DFT results

AsBa2CaO6 (space group Fm-3m); r2SCAN; colour CIELAB (L*): 31; colour CIELAB (a*): -1; colour CIELAB (b*): -4; colour CIELAB (C*): 5
Ge2Nb3Ru3Si (space group P31m); r2SCAN; colour CIELAB (L*): 81; colour CIELAB (a*): -4; colour CIELAB (b*): 2; colour CIELAB (C*): 5
AsTe5Y5 (space group C2/m); r2SCAN+rVV10; colour CIELAB (L*): 56; colour CIELAB (a*): -1; colour CIELAB (b*): -10; colour CIELAB (C*): 10
TaRuPt2 (space group I4/mmm); r2SCAN; colour CIELAB (L*): 80; colour CIELAB (a*): 1; colour CIELAB (b*): 0.00; colour CIELAB (C*): 1
La4PS2Se (space group P2/m); r2SCAN+rVV10; colour CIELAB (L*): 41; colour CIELAB (a*): 4; colour CIELAB (b*): -21; colour CIELAB (C*): 22
Zr2RhPt3Si4 (space group P-4m2); r2SCAN; colour CIELAB (L*): 77; colour CIELAB (a*): 1; colour CIELAB (b*): 0.00; colour CIELAB (C*): 1
Al9Ni3Sc (space group R32); r2SCAN; colour CIELAB (L*): 77; colour CIELAB (a*): 1; colour CIELAB (b*): -3; colour CIELAB (C*): 3
Au8Cu3 (space group C2/m); r2SCAN; colour CIELAB (L*): 83; colour CIELAB (a*): 3; colour CIELAB (b*): 11; colour CIELAB (C*): 11
AlLaPd4Zn2 (space group R-3m); r2SCAN; colour CIELAB (L*): 81; colour CIELAB (a*): 6; colour CIELAB (b*): 10; colour CIELAB (C*): 12
Cu6P2Sr (space group P4/mmm); r2SCAN; colour CIELAB (L*): 74; colour CIELAB (a*): 2; colour CIELAB (b*): 8; colour CIELAB (C*): 8
La6PtSe2S3 (space group C2/m); r2SCAN+rVV10; colour CIELAB (L*): 51; colour CIELAB (a*): 29; colour CIELAB (b*): 5; colour CIELAB (C*): 29
MgRu2Sn (space group Fm-3m); r2SCAN; colour CIELAB (L*): 70; colour CIELAB (a*): -8; colour CIELAB (b*): -5; colour CIELAB (C*): 9
As4Ti2W3 (space group Cm); r2SCAN; colour CIELAB (L*): 75; colour CIELAB (a*): 2; colour CIELAB (b*): 2; colour CIELAB (C*): 3
RuSn2Th6 (space group P-62m); r2SCAN; colour CIELAB (L*): 83; colour CIELAB (a*): 2; colour CIELAB (b*): 4; colour CIELAB (C*): 5
GaLaNi4 (space group Cmmm); r2SCAN; colour CIELAB (L*): 82; colour CIELAB (a*): -2; colour CIELAB (b*): 6; colour CIELAB (C*): 6
BiRhY (space group P-62m); r2SCAN; colour CIELAB (L*): 72; colour CIELAB (a*): 2; colour CIELAB (b*): -4; colour CIELAB (C*): 5